Calculated properties

We ran r²SCAN+rVV10 on a neutral Pb vacancy defect in calcium lead sulfide CaPb4S5 in I4/m (30-atom simulation cell, with respect to the elemental phases) and found that its E_f is 2.89 eV.
We ran DFT (r2SCAN) on Ga8RhSe7 in C2/m (close pair) (remark: doubtful: it includes the strain energy of another functional's geometry) and found that its defect pairing energy (negative when pairing is favourable) is -1.347 eV.
We ran PET-OMat-S (machine-learned potential) on CrMn2Ni intermetallic in Fm-3m and found that its mean atomic volume is 12.3 Å³/atom.
We ran DFT (r2SCAN) on an Ag-for-Pd substitution in manganese palladium oxide MnPdO4 in P2_1/c (1/6 substitution) and found that its cell length a is 5.450 Å, its b-axis length is 4.376 Å, its length of lattice vector c is 5.413 Å, its average nearest-neighbor distance at the 6-coordinate dopant site is 2.054 Å and its relative change in mean atomic volume is 0.861 %.
We ran DFT-PBEsol on the (010) surface of VTaO4 in P21/c (4.7 Å film) and found that its magnetic moment per atom is 0.33 Bohr magnetons per atom.
We ran DFT-PBEsol on Si substituting for Ge in TiCoGe in Pnma (1 in 8) and found that its mean density of states in a window of roughly ±0.4 eV centred on E_F is 0.768 states/eV per atom.
When the titanium tantalum niobium germanide TiTa2Nb3Ge3 in R3 is calculated with PET-OMat-S (machine-learned potential), the formation energy from the elements is 0.00 eV per atom.
We ran DFT-PBEsol on Ti on a lattice site in Li in Immm (1/48 substitution) and found that its mean density of states in a window of roughly ±0.4 eV centred on E_F is 0.514 states/eV per atom, its spin polarization near the Fermi level is 7.36 % and its total spin moment per cell is 3.045 μ_B.